ThHfO4 (I41/a) | r2SCAN | mean atomic volume: 13.4 Å^3/atom
Cu2GaHf3 (Fd-3m, No. 227) | r2SCAN | mean atomic volume: 16.9 Å^3/atom
MgNiTi3SnO10 (P-1) | HSE06 | mean atomic volume: 11.7 Å^3/atom
O3RaSn (Pm-3m, No. 221) | r2SCAN | mean atomic volume: 14.6 Å^3/atom